a-InGaZnO4 at a low density of 5.53 g/cm³, Ga atom (bonded to 4 O; 2.80 Å from the defect) at an O vacancy holding one H (charge +1; as H on metal; the missing O was bonded to 1 In, 1 Ga and 1 Zn; nearest metals Ga at 1.7 Å, Zn at 2.0 Å, In at 2.3 Å, Ga at 2.8 Å and Ga at 3.3 Å) | r2SCAN meta-GGA (remark: such values missed their lab check; a learned potential made the glass; includes a lasting rearrangement of the glass) | ⁷¹Ga quadrupole coupling constant (C_Q) 16.3 MHz | asymmetry parameter η of the electric field gradient tensor 0.46